DFT results

According to r2SCAN+rVV10, the Hf3Se2 (001) surface (I4/mmm, No. 139) (slab: large) has an E_ads(H) with this run's functional of 0.62 eV.